α-cristobalite SiO$_{2}$(101) surface with 4.9 single silanol groups per nm², band of the antisymmetric deformation of CH3 bonded to In (4 modes per cell) at the reacting site after the step Hf-O-H* + InMe3 → Hf-O-InMe2* + CH4 (earlier: HfCl4 binds at O-H and loses Cl as HCl, then H2O replaces the grafted group's Cl with OH, releasing HCl (three times)), simulation cell of 1.6 nm² by rev-vdW-DF2 (remark: not checked against measurements; the product may have lower forms) => per-cell infrared absorption intensity for light polarized normal to the surface 0.7 km/mol